First-principles data

Q: What does r2SCAN give for a (100) slab of cubic rubidium yttrium fluoride (RbY3F10) (Fm-3m) (outermost layer Y, subsurface a half-occupied layer of Rb and 4 F)?
A: The E_surf is 0.73 J m-2.

Q: What does r2SCAN give for an orthorhombic Ni2Si(100) slab (outermost layer Ni, subsurface Ni and Si)?
A: The E_surf is 1.96 J m-2.

Q: What does r2SCAN give for a hexagonal Ba5In2Al2IrO13Cl(11-20) slab (P63/mmc) (outermost layer 4 O, subsurface Ba5In2Al2IrO5Cl)?
A: The E_surf is 0.92 J m-2.

Q: What does r²SCAN+rVV10 give for a (100) slab of cotunnite (PbCl2) (Pnma) (outermost layer Cl, subsurface Cl and Pb)?
A: The E_surf is 0.43 J m-2.

Q: What does r²SCAN+U give for the (001) surface of BaCaFeF7 (P2/c) (ending in 3 F over Ba)?
A: The E_surf is 0.30 J m-2.

Q: What does r2SCAN give for a trigonal MgRhTeO6(10-12) slab (P-31c) (outermost layer 2 O, subsurface 2 O and RhTe)?
A: The E_surf is 0.98 J m-2.

Task: estimate the r²SCAN+rVV10 result for the (011) surface of Pr6RuBr10 (P-1) (ending in Br over Br (out of PrBr), Br, Pr, Pr (out of PrBr) and PrBr).
Answer: E_surf 0.21 J m-2

Task: estimate the r2SCAN result for a (001) slab of orthorhombic ruthenium aluminum silicide (Ru6AlSi5) (Immm) (outermost layer Ru2Si2, subsurface Ru2AlSi).
Answer: E_surf 1.93 J m-2

Task: estimate the r2SCAN result for a (100) slab of monoclinic sodium indium tungsten oxide (NaInW2O8) (P2/c) (outermost layer a half-occupied layer of Na, subsurface O).
Answer: E_surf 0.59 J m-2

Task: estimate the r2SCAN result for a tetragonal Mg-Au-Sn compound Mg3Au2Sn(101) slab (P4/mmm) (outermost layer Au, subsurface Mg).
Answer: E_surf 0.92 J m-2

Q: What does r2SCAN give for a (001) slab of tetragonal rubidium calcium iron arsenide (RbCaFe4As4) (P4/mmm) (outermost layer a half-occupied layer of Rb, subsurface As)?
A: The E_surf is 0.37 J m-2.

Task: estimate the r²SCAN+U result for the (0001) surface of WMoF6 (R-3) (ending in half a plane of Mo over 3 F).
Answer: E_surf 1.10 J m-2